According to r2SCAN on HSE06 geometries, C on O's site next to Ta on Hf's site in monoclinic HfO2 (P21/c) (charge -2, spin 1/2, on the O site with 4 Hf at a mean 2.20 Å, about C1 symmetry, nucleus: Hf with 7 O at 2.05 to 2.26 Å, 3.43 Å from the atom with the most spin) (remark: hardly checked against measurements for such a metal; the isotropic part lacks core polarization) has an isotropic hyperfine coupling constant of ¹⁷⁷Hf of 13.1 MHz and an axial part (A∥ − A_iso)/2 of the ¹⁷⁷Hf hyperfine tensor of 0.33 MHz.